Simulation summary

Formula & Case & Theory & Remark & Mean length of the stretching bonds [Å] \\
\hline
α-cristobalite SiO2(101) with 4.9 NH2 per nm² & band of the free N-H stretch of weakly hydrogen-bonded NH2 bonded to Hf and Si (one mode per cell) at the reacting site after the step N-H* + HfCl4 → N-HfCl3* + HCl, 1.6 nm² cell & PBEsol & one of several forms of this termination; the product may have lower forms & 1.026 \\